Computed values

compound & theory & remark & result \\
\hline
I4/mmm In(101) on Pnma IrGe(001) & r²SCAN+rVV10 & - & work of separation 1.91 J/m²; shortest distance across 2.68 Å; contact potential -0.832 eV \\
TiN(001) on V-terminated V2AlC(0001) & r²SCAN+rVV10 & - & work of separation 3.11 J/m²; work of adhesion (at most twice the metal's surface energy) 3.11 J/m²; contact angle 41.7 degrees; spacing 2.02 Å \\
YSF(0001) (P6_3/mmc) deposited on WS2(0001) (P6_3/mmc) & r²SCAN+rVV10 & - & work of separation 0.274 J/m²; shortest distance across 2.86 Å; interface dipole 0.831 eV \\
TiGe2(111) (Fddd) deposited on TiC(100) (Fm-3m), coincidence cell 2 & r²SCAN+rVV10 & - & work of separation 1.67 J/m²; shortest distance across 1.95 Å; contact potential -0.196 eV \\
K3AuO(110) (Pm-3m) deposited on Cu2SnS3(010) (Cc) & r²SCAN+rVV10 & - & work of separation 1.09 J/m²; shortest distance across 1.95 Å; interface dipole -3.15 eV \\
K2PtS2(011) (Immm) deposited on InP(110) (F-43m) & r²SCAN+rVV10 & - & work of separation 0.340 J/m²; shortest distance across 2.89 Å; interface dipole -1.34 eV \\
W2C(101) (Pbcn) deposited on YSi2(11-20) (P6/mmm) & r²SCAN+rVV10 & - & work of separation 3.55 J/m²; shortest distance across 2.49 Å; contact potential 0.516 eV \\
Na(110) (Im-3m) deposited on SrMg(110) (Pm-3m) & r²SCAN+rVV10 & - & work of separation 0.761 J/m²; shortest distance across 3.45 Å; contact potential -0.0341 eV \\
Ir(111) on baddeleyite-structured ZrO2(111) & r²SCAN+rVV10 & this method failed a lab check: a work of adhesion's change between two substrates & work of separation 1.29 J/m²; work of adhesion (at most twice the metal's surface energy) 1.29 J/m²; contact angle 124 degrees \\
AgInTe2(001) (I-42d) deposited on ZrO2(11-1) (P2_1/c) & r²SCAN+rVV10 & - & work of separation 0.479 J/m²; shortest distance across 2.07 Å; interface dipole 0.678 eV \\
Pb2ZrTiO6(110) (I4mm) [perovskite (100)] deposited on Ge(100) (Fd-3m) & r²SCAN+rVV10 & - & work of separation 0.943 J/m²; shortest distance across 1.90 Å; interface dipole -1.63 eV \\
PtS2(0001) (P-3m1) deposited on MgO(100) (Fm-3m) & r²SCAN+rVV10 & - & work of separation 0.458 J/m²; shortest distance across 2.85 Å; interface dipole 0.220 eV \\